formula, case, theory, remark, result
"Sc-doped layered hexagonal AlN (33.3% of cation sites, layers held flat)", "epitaxially strained to the (0001) plane of the wurtzite phase at +2% biaxial strain, single Al₃₂Sc₁₆N₄₈ SQS", r2SCAN+rVV10, the same calculation in HSE06 missed its lab check, calculated VBM–CBM gap (counting any defect levels) 1.7 eV
polar orthorhombic (Pca21) HfO2 with Ti on 6.25% of the cation sites, "stress-free, one quasi-random Hf30Ti2O64 cell, uniform polarization reversal through the tetragonal structure", HSE06 on r2SCAN+rVV10 geometries, -, calculated VBM–CBM gap (at the transition state) 4.9 eV
wurtzite Al0.67Sc0.33N with Ge on 18.8% of the cation sites and compensating vacancies on 6.25% of the cation sites, "stress-free, one quasi-random Al20Sc16Ge9N48 cell, lowest unconstrained path found for polarization reversal in 48 formula units", HSE06 on r2SCAN+rVV10 geometries, -, calculated VBM–CBM gap (at the transition state) 3.5 eV
wurtzite AlN with Ca on 8.33% of the cation sites and Hf on 8.33% of the cation sites, "(0001) film at +2% biaxial strain, one quasi-random Al40Ca4Hf4N48 cell", HSE06 on r2SCAN+rVV10 geometries, this method missed its lab check, calculated VBM–CBM gap (counting any defect levels) 3.7 eV
superlattice of alternating rutile TiO₂ and SnO₂ layers in the (100) orientation, "stacking: 1/3 cation planes, applied stress: none, space group: P2", LDA, not checked against measurements, calculated VBM–CBM gap 1.8 eV
"tetragonal (P42/nmc) HfO2 with Al on 6.25% of the cation sites, Ti on 3.12% of the cation sites and compensating vacancies on 1.56% of the O sites", "stress-free, one quasi-random Hf29Al2TiO63 cell", r2SCAN+rVV10, "not checked against measurements; the tetragonal cell is distorted, and is tetragonal only on average", calculated VBM–CBM gap (counting any defect levels) 3.5 eV
t-ZrO₂:Y (P42/nmc) with 18.8% Y on the cation sublattice and 4.69% charge-compensating V_O on the O sublattice, "cell and ions relaxed to zero stress, single Zr₂₆Y₆O₆₁ SQS cell", r2SCAN, not checked against measurements; the tetragonal cell has distorted in this method; nearer to cubic than to tetragonal, calculated VBM–CBM gap (counting any defect levels) 4.3 eV
polar orthorhombic (Pca21) HfO2 with Si on 6.25% of the cation sites, "clamped to the polar phase's (111) plane at -2% biaxial strain, in its own lowest orientation, one quasi-random Hf30Si2O64 cell", PBEsol, not checked against measurements, calculated VBM–CBM gap (counting any defect levels) 4.4 eV
"strontium- and hafnium-codoped wurtzite AlN, with 4.17% and 4.17% of cation sites occupied, respectively", "cell and ions relaxed to zero stress, single Al₄₄Sr₂Hf₂N₄₈ SQS cell", r2SCAN, the same calculation in HSE06 missed its lab check, calculated VBM–CBM gap (counting any defect levels) 3.8 eV
bilayer of WSSe (S-W-Se from the bottom) in AbA BaB stacking, "stacking listed bottom to top, anions in uppercase", HSE06 on r2SCAN+rVV10 geometries, not checked against measurements, calculated VBM–CBM gap 1.4 eV
"Pca2₁ ZrO₂ with 3.12% Sr on cation sites, compensated by vacancies on 1.56% of O sites", "fully relaxed at zero stress, one Zr₃₁SrO₆₃ special quasirandom structure, uniform switching path that exchanges the polar and spacer layers", HSE06 on r2SCAN+rVV10 geometries, -, calculated VBM–CBM gap (at the transition state) 5.3 eV
"Pca2₁ Hf₀.₅Zr₀.₅O₂ with 6.25% Er on cation sites, compensated by vacancies on 1.56% of O sites", "(111) film, 0% epitaxial strain, one Hf₁₅Zr₁₅Er₂O₆₃ SQS supercell", LDA, not checked against measurements; 4f levels left out, calculated VBM–CBM gap (counting any defect levels) 3.4 eV